{"formula": "LiFeMoI6", "sg": "No. 149", "xc": "r²SCAN+U+rVV10", "energy of formation [eV/atom]": -0.67}
{"formula": "U3Ir3Sb4", "sg": "No. 220", "xc": "PBE", "energy of formation [eV/atom]": -0.47}
{"formula": "LiSnS2", "sg": "R-3m", "xc": "PBE", "energy of formation [eV/atom]": -0.72}
{"formula": "Li3PaSe4", "sg": "No. 13", "xc": "r²SCAN+rVV10", "energy of formation [eV/atom]": -1.51}
{"formula": "TlAl3Te5", "sg": "No. 160", "xc": "r2SCAN", "energy of formation [eV/atom]": -0.47}
{"formula": "Li3AlO3", "sg": "No. 162", "xc": "r2SCAN", "energy of formation [eV/atom]": -2.37}
{"formula": "MoNi4Pd4", "sg": "No. 139", "xc": "PBE", "energy of formation [eV/atom]": -0.06}
{"formula": "K2NiF4-type Sr2VO4", "xc": "r²SCAN+rVV10", "energy of formation [eV/atom]": -3.11}
{"formula": "RbScMo2O8", "sg": "No. 164", "xc": "r2SCAN", "energy of formation [eV/atom]": -2.58}
{"formula": "MoFeSi", "sg": "No. 63", "xc": "PBE", "energy of formation [eV/atom]": -0.42}
{"formula": "CaIrAs", "sg": "Pmc21", "xc": "r2SCAN", "energy of formation [eV/atom]": -0.86}
{"formula": "RbAuCl3", "sg": "No. 12", "xc": "r²SCAN+rVV10", "energy of formation [eV/atom]": -1.26}